Calculated properties

With HSE06, we obtain for an O vacancy near the interface of monoclinic HfO2(001) on amorphous SiO2 (0.5 Å into the monoclinic HfO2 from interface 2, at a site bonded to 2 Hf + 1 Si) (remark: one site in one model; this method missed its lab check) an optical charge-transition level (0 → -1) above E_V of m-HfO₂ of 5.97 eV, a relaxation energy after the vertical transition from charge 0 to -1 of 0.78 eV, an optical charge-transition level (-1 → 0) above E_V of m-HfO₂ of 4.01 eV, a relaxation energy after the vertical transition from charge -1 to 0 of 1.18 eV and a configuration coordinate displacement ΔQ for the 0/-1 transition of 4.9 amu^½ Å.